Simulation summary

Formula, System, Functional, Remark, Specific resistance added to the clean boundary's [fΩ m²], Specific resistance [fΩ m²], Mean electron reflection probability (incident from the (1 -4 0) grain) [%], Mean electron reflection probability (incident from the (-10 -2 7) grain) [%], Landauer conductance per area [×10¹⁵ S/m²]
interstitial O at the asymmetric Σ51 (1 4̄ 0)/(1̄0 2̄ 7) GB (48.9°) in bcc Mo, "MLIP stability rank 115/121 (rank 1 most stable), solute coverage 0.81 atoms/nm²", LAK + Landauer transport, the same calculation in r2SCAN missed its lab check on pure metals' clean boundaries, 0.043, 1.11, 57.4, 55.4, 0.5090